First-principles data

gaseous Ru(NH2)2Cl2(CO)2 / ωB97M-V//ωB97X-D3(BJ) / singlet–triplet splitting E(T) − E(S): 42.4 kJ/mol
gaseous NiHBrCl2 / r2SCAN-D4//ωB97X-D3(BJ) (remark: spin-contaminated; a species has a lower, rearranged form) / singlet–triplet splitting E(T) − E(S): -0.3 kJ/mol
gaseous NiHCl2I / r2SCAN-D4//ωB97X-D3(BJ) (remark: spin-contaminated; a species has a lower, rearranged form) / singlet–triplet splitting E(T) − E(S): -0.2 kJ/mol
gaseous RhCl3(CO) / PW6B95-D3(BJ)//ωB97X-D3(BJ) / singlet–triplet splitting E(T) − E(S): 18.9 kJ/mol
gaseous Rh(OH)3 / PW6B95-D3(BJ)//ωB97X-D3(BJ) / singlet–triplet splitting E(T) − E(S): 33.8 kJ/mol
gaseous Pt(NH2)4F2 / ωB97M-V//ωB97X-D3(BJ) (remark: spin-contaminated) / singlet–triplet splitting E(T) − E(S): 11.5 kJ/mol